{"formula": "triclinic Si₄AsN₃O₂", "sg": "P1", "case": "ordered P1 structure with 42% unlike-atom pairs", "xc": "SCAN", "remark": "doubtful: it includes the strain energy of another functional's geometry", "relative energy vs. the P1 ordering with 54% heteroatomic pairs [meV/atom]": -27.01}
{"formula": "triclinic SrAs₂Se₃S", "sg": "P1", "case": "ordered P1 structure with 59% unlike-atom pairs", "xc": "r²SCAN", "relative energy vs. the P1 ordering with 54% heteroatomic pairs [meV/atom]": 21.39}